Simulation summary

With PET-OMAD-S (machine-learned potential), we obtain for orthorhombic WNbSi4 [No. 65] a V/N of 13.9 Å³/atom. Calculations on NbCoSi2 [P4/mmm] with PBEsol yield a ρ of 6.692 g/cm^3, a mean nearest-neighbour distance of 2.596 Å, an a-axis length of 3.848 Å, a unit-cell parameter c of 3.486 Å and a mean distance between the niobium site and the 12 closest atoms of 2.638 Å. Calculations on orthorhombic Ga2SiO5 [No. 58] (-0.5% (010) biaxial strain) with SevenNet-l3i5+D3(BJ) (machine-learned potential) yield an E(ε) − E(0) of 0.443 meV atom⁻¹ and an average in-plane stress (tensile positive) of -1.206 GPa. Calculations on orthorhombic ZrWSi4 [No. 22] with PET-MAD-S 1.6 (machine-learned potential) yield a shear modulus (VRH average) of 119.2 GPa and an E_VRH of 285.7 GPa. Calculations on ZnSnO2 [P4mm] with PBEsol+D3 (remark: doubtful: it includes the strain energy of another functional's geometry) yield an enthalpy of formation of -1.17 eV/atom. With r2SCAN, we obtain for NaCl-type LaBi a calculated bandgap energy of 0.00 eV. In experiments on LaBi (Fm-3m), the band gap is 0 eV (NaCl type, a metal, no gap). Calculations on tetragonal ordered Ba0.5Ca0.5FCl [No. 99] (uniaxial strain ε = +0.8% along [001]) with LDA (remark: without LO-TO splitting) yield an ω_max(Γ) of 322 cm⁻¹. With r2SCAN, we obtain for an isolated sheet of Sc6SSe4Te4 a harmonic mean of the directional hole effective masses of 0.319 m_e. With PET-OMAD-S (machine-learned potential), we obtain for monoclinic Ti3CN2 [No. 12] (atomic ordering with C2/m symmetry) a K_0 of 272 GPa. Calculations on Sc2InN3 [Immm] with rev-vdW-DF2 (remark: doubtful: it includes the strain energy of another functional's geometry) yield an enthalpy of formation of -1.32 eV/atom. With PBE+D3, we obtain for rhombohedral ordered Cd0.5Zn0.5SnO3 [No. 146] a V/N of 12.7 Å³/atom. Calculations on tetragonal ordered Sn0.25Ge0.75 [No. 115] (-1% (110) biaxial strain) with r2SCAN yield a N(E) within ~0.2 eV of E_F of 0.025 states/eV per atom, an E(ε) − E(0) of 1.869 meV atom⁻¹ and an average in-plane stress (tensile positive) of -1.170 GPa. With PBE, we obtain for MnCu7Sb4 [Amm2] (-1% uniaxial strain along [001]) an a-axis length of 4.049 Å, a unit-cell parameter b of 8.083 Å, a unit-cell parameter c of 12.30 Å, a ρ of 8.144 g/cm^3, a mean nearest-neighbour distance of 2.619 Å and a minimum first-shell distance around Mn of 2.600 Å. With PBE, we obtain for tetragonal NbCoAl2 [No. 119] (remark: doubtful: it includes the strain energy of another functional's geometry) an enthalpy of formation of -0.22 eV/atom. With LDA, we obtain for hcp Ti ((10-10)-plane biaxial strain: -2.4%, cell clamped out of plane) a N(E) within ~0.2 eV of E_F of 1.040 states/eV per atom, an average v_F of 2.622 10⁵ m/s, an E(ε) − E(0) of 21.46 meV atom⁻¹ and an average in-plane stress (tensile positive) of -7.600 GPa. Calculations on trigonal Ge2InSbTe5 [No. 156] with PBE (remark: doubtful: it includes the strain energy of another functional's geometry) yield an enthalpy of formation of -0.13 eV/atom.